First-principles data

tetragonal Sr<sub>2</sub>H<sub>2</sub>ClBr in #99 | GW (G₀W₀@PBE) | calculated band gap 5.90 eV